{"formula": "Si vacancy with added 4 H near the interface of HfO2/SiO2 on Si0.75Ge0.25(001) strained to Si", "case": "3.1 Å into the Si₀.₇₅Ge₀.₂₅ from interface 1, its upper (001) face against SiO₂", "xc": "DFT-r2SCAN", "remark": "one site in one model; the defect moves or rebonds away from this site; not checked against measurements", "E_bind (positive = bound) referenced to 4 H atoms in vacuum, EF = (E_VBM + E_CBM)/2 of Si₀.₇₅Ge₀.₂₅ [eV]": 12.20, "energy released on binding 4 free H atoms, EF = E_CBM of Si₀.₇₅Ge₀.₂₅ [eV]": 11.63}